Ta2W3Mo2 (R-3m); EAM (force field); bulk modulus 257 GPa
Sr2CaBN3 (P4/mmm); PBEsol; bulk modulus 76 GPa